First-principles data

We ran ωB97M-V//ωB97X-D3(BJ) on gaseous SeH(CF3) (name: hydrido(trifluoromethyl)selenium) and found that its weight of Se-centered 4p orbitals in the relaxed anion's excess-electron orbital is 52 %, its weight of C-centered 2s orbitals in the relaxed anion's excess-electron orbital is 18 %, its weight of C-centered 2p orbitals in the relaxed anion's excess-electron orbital is 14 %, its weight of F-centered 2p orbitals in the relaxed anion's excess-electron orbital is 9 %, its proportion of the added electron's orbital lying outside the occupied shells of the free atoms at the optimized anion geometry is 7 % and its RMS radius of the excess-electron orbital in the relaxed anion is 2.0 Å.
When gaseous Se(NEtMe)(OH) (name: (ethylmethylamido)(hydroxo)selenium) is calculated with ωB97M-V//ωB97X-D3(BJ), the weight of Se-centered 4p orbitals in the relaxed anion's excess-electron orbital is 52 %, the weight of N-centered 2p orbitals in the relaxed anion's excess-electron orbital is 20 %, the weight of O-centered 2p orbitals in the relaxed anion's excess-electron orbital is 17 %, the weight of H-centered 1s orbitals in the relaxed anion's excess-electron orbital is 4 % and the RMS radius of the excess-electron orbital in the relaxed anion is 1.9 Å.
We ran ωB97M-V//ωB97X-D3(BJ) on gaseous Se(vinyl)2 (name: divinylselenium) (remark: the ion is at best metastable) and found that its weight of Se-centered 4p orbitals in the relaxed anion's excess-electron orbital is 40 %, its weight of C-centered 2p orbitals in the relaxed anion's excess-electron orbital is 38 %, its weight of C-centered 2s orbitals in the relaxed anion's excess-electron orbital is 11 %, its weight of H-centered 1s orbitals in the relaxed anion's excess-electron orbital is 6 % and its RMS radius of the excess-electron orbital in the relaxed anion is 2.1 Å.
When gaseous Se(OEt)2 (name: diethoxoselenium) is calculated with ωB97M-V//ωB97X-D3(BJ), the weight of Se-centered 4p orbitals in the relaxed anion's excess-electron orbital is 57 %, the weight of O-centered 2p orbitals in the relaxed anion's excess-electron orbital is 35 % and the RMS radius of the excess-electron orbital in the relaxed anion is 1.9 Å.
When gaseous SeH(OMe) (name: hydrido(methoxo)selenium) is calculated with ωB97M-V//ωB97X-D3(BJ), the weight of Se-centered 4p orbitals in the relaxed anion's excess-electron orbital is 84 %, the weight of O-centered 2p orbitals in the relaxed anion's excess-electron orbital is 10 % and the RMS radius of the excess-electron orbital in the relaxed anion is 1.7 Å.